| Crystal | System | Method | Remark | Result |
|---|---|---|---|---|
| amorphous InGaZnO4 | In atom (bonded to 5 O; 3.58 Å from the defect) at an O vacancy holding one H (charge -1; as H on metal; the missing O was bonded to 2 In and 1 Ga; nearest metals Ga at 2.1 Å, Ga at 2.3 Å, In at 2.6 Å, In at 2.8 Å and In at 3.5 Å) | r2SCAN | not checked against measurements; a learned potential made the glass; it may ionize in a larger cell; metals trap two of the electrons, and in HSE06 such forms are almost never as stable as charge +1; without the cell's charged background, about 0.2 eV higher per unit of positive charge; with the core hole its sign may differ | initial-state In 1s binding-energy shift (relative to its element's mean in the defect-free film) 0.14 eV; initial-state In 1s binding-energy shift (relative to the same atom without the defect) -0.06 eV |
| CHCHC adsorbed on Rh(111) precovered with 4.0 N per nm² | 1.01 nm² cell | optB88-vdW//rev-vdW-DF2 | the same calculation in rev-vdW-DF2 missed its lab check on clean surfaces | formation energy (against CH4(g) and H2(g)) 3.59 eV; change in adsorption energy from the clean surface (positive if weaker) 0.37 eV |
| a-SiO₂ surface at a coverage of 4.1 OH/nm² | band of the wag of CH2 bonded to two C (one mode per cell) at the reacting site after the step O-H* + Si(nPr)Cl3 → O-Si(nPr)Cl2* + HCl, in-plane cell area of 1.5 nm² | rev-vdW-DF2 | not checked against measurements; one small patch, and a learned potential made the glass; the product may have lower forms | infrared intensity (per cell, field normal to the surface) 0.8 km/mol |
| CH₂CHCCH₂O* + O* → CHCHCCH₂O* + OH* step on the (101̄5) surface of Ru | - | optB88-vdW//rev-vdW-DF2 | not checked against measurements | reaction energy (each species adsorbed separately) 0.03 eV |
| the first intermediate in the aqueous cleavage of the Si-N bond of Si(NH2)3-NHSi(NH2)3 (a cluster model of silicon nitride) by F⁻ | 3 further explicit waters, etchant at 1 mol/L, associative path; at this point: adduct | ωB97M-V/SMD//B3LYP-D4 | - | Si-N Wiberg bond order (bond to the leaving group) 0.72; intrinsic atomic orbital charge on the central Si 1.73 e; intrinsic atomic orbital charge on the leaving N -1.19 e; Si-F Wiberg bond order (new bond) 0.39 |
| the reaction Al(C2H5)3* → Al(C2H5)2* + C2H5* on Al-terminated θ-CuAl2(001) precovered with 21.9 Cu per nm² | 1.46 nm² cell | harmonic transition-state theory on RPBE//rev-vdW-DF2 | the surface itself rearranges; the layer rearranges into a lower form than its reference; an adsorbed state may be short-lived; the layer has a lower arrangement that the search missed; counts from the reactant's rearranged layer; the layer is metastable; may be too fast, as any rise to the separated fragments isn't counted | log10 of the forward rate constant in s⁻¹ (200 °C) 10.5; log10 of the forward rate constant in s⁻¹ (300 °C) 11.0; log10 of the forward rate constant in s⁻¹ (400 °C) 11.4 |
| model native oxide of Mo: a-MoO₃, 4.1 OH nm⁻² | reaction MoOCl4 → MoOCl3* + Cl*, A = 1.46 nm² per cell | rev-vdW-DF2//r²SCAN+rVV10 | not checked against measurements; one patch of a glass that a learned potential made | reaction energy (from the separated reactants to the adsorbed products) -0.85 eV |
| reaction Mo(N(CH3)2)(NH3)* → Mo(N(CH3)2)(NH2)* + H* on Mo/N-terminated β-Mo2N(001) | - | harmonic transition-state theory on r²SCAN+rVV10//rev-vdW-DF2 | the same calculation in rev-vdW-DF2 missed its lab check on barriers | log10 of the forward rate constant in s⁻¹ (200 °C) 6.6; log10 of the forward rate constant in s⁻¹ (300 °C) 7.6; log10 of the forward rate constant in s⁻¹ (400 °C) 8.3; log10 of the backward rate constant in s⁻¹ (300 °C, per site at unit coverages) -2.8 |